Calculated properties

We ran PBEsol on Cd_Sn in hexagonal Ti3Sn (1/6 substitution) and found that its substitution energy E_sub is 1.38 eV.
When NbW2Mo5 (I4/mmm) is calculated with AM05, the electronic density of states near the Fermi level (within about 0.4 eV) is 0.509 states/eV per atom.
We ran HSE06 on S_N (site 2 of 4) in In3N2P (P1, triclinic) (1/16 substitution) and found that its calculated HOMO-LUMO gap is 0.000 eV.
When Sr_Ca in CaCu2O4 (I41/a, tetragonal) (1/4 substitution) is calculated with HSEsol, the calculated widest gap in the density of states around EF is 2.139 eV and the calculated HOMO-LUMO gap is 2.139 eV.
When CdZn2Te3 (Imm2, orthorhombic) is calculated with r2SCAN, the average electron effective mass is 0.10 m0.
We ran PBEsol on V_Ag⁰ in Mg2Y3Ag (P4/mmm, tetragonal) (24-atom simulation cell, with respect to the elemental phases) and found that its ΔEf is 1.59 eV.
We ran r2SCAN on a neutral Al-on-Bi antisite in AlBiO4 (Cmmm) (24-atom cell, from the pure elements) (remark: doubtful) and found that its ΔEf is -2.98 eV.
We ran PBEsol on P_S (6-fold site) in Mg6ZrS8 (I4/mmm, tetragonal) (1/16 substitution) and found that its substitution energy E_sub is 3.14 eV.
We ran PET-OMAD-S (machine-learned potential) on LaPdSn (Pnma) and found that its formation energy from the elements is -1.00 eV/atom.
We ran PBEsol on Ti5Cu3 (Im-3m) and found that its mean atomic volume is 14.4 Å³/atom.
When Mn_Bi in Sc4BiTe3 (I4/mmm, tetragonal) (1/4 substitution) is calculated with HSE06, the electronic density of states near the Fermi level (within about 0.4 eV) is 0.385 states/eV per atom.
When the (100) surface of Mo3Al8 (C2/m) (9.0 Å film) is calculated with r2SCAN, the average nearest-neighbor distance ⟨dNN⟩ is 2.617 Å, the film thickness t from the outermost nuclear positions is 8.462 Å and the minimum nearest-neighbour distance is 2.556 Å.
We ran r2SCAN+D3(BJ) on a neutral Mg interstitial in RbMgH2F (P4/mmm) (40-atom cell, from the pure elements) (remark: doubtful: it includes the strain energy of another functional's geometry) and found that its ΔEf is 5.20 eV.
When the B2NP(11-20) surface (R3m, rhombohedral) (t_film = 4.4 Å) is calculated with PBEsol, the electronic density of states near the Fermi level (within about 0.2 eV) is 0.117 states/eV per atom.
When Ti5Ni3 (P4/mmm) is calculated with SOGGA (remark: doubtful: it includes the strain energy of another functional's geometry), the formation energy from the elements is -0.30 eV/atom.
We ran r2SCAN+D3(BJ) on Zn_Ga (site 2 of 8) in ordered GaP0.625As0.375 (P3m1, trigonal) (1/24 substitution) and found that its calculated widest gap in the density of states around EF is 1.242 eV and its calculated HOMO-LUMO gap is 0.000 eV.
When CaAlAsO (P63mc, hexagonal) is calculated with r2SCAN+D3(BJ), the mean atomic volume is 18.2 Å³/atom.
We ran HSE06 on the LaBi3(100) surface (I4/mmm, tetragonal) (t_film = 9.4 Å) and found that its electronic density of states near the Fermi level (within about 0.2 eV) is 0.479 states/eV per atom.
We ran r2SCAN on a neutral Ca-on-Ag antisite (next to 5 Ag, 3 Ca and 4 Zn) in Ca2Ag5Zn5 (Pmmm) (24-atom cell) and found that its mean radial displacement of the defect's first coordination shell (positive outward) is 0.082 Å and its largest displacement of a host atom is 0.214 Å.
When V_C⁰ in HfRu3C (Pm-3m, cubic) (40-atom simulation cell, with respect to the elemental phases) is calculated with SevenNet-l3i5 (machine-learned potential), the ΔEf is 0.48 eV.
When a (010) surface slab of Ba3Au4 (thickness ≈ 12 Å, Cu substituted for the outermost Au) is calculated with PBEsol, the average nearest-neighbor distance ⟨dNN⟩ is 2.867 Å, the thickness excluding van der Waals radii is 9.376 Å and the substituent–host NN distance in the slab is 2.557 Å.
We ran PBEsol on the ScS(11-20) surface (P63/mmc, hexagonal) (t_film = 9.0 Å) and found that its surface formation energy is 1.26 J m⁻².
We ran r2SCAN on N_i⁰ in Sr8PtBi5 (I-4, tetragonal) (periodic cell with 28 atoms) and found that its electronic density of states near the Fermi level (within about 0.4 eV) is 0.192 states/eV per atom.
We ran PBEsol on the Au3Ag7(001) surface (C2/m, monoclinic) (t_film = 14.3 Å) (remark: doubtful) and found that its electronic density of states near the Fermi level (within about 0.2 eV) is 0.317 states/eV per atom.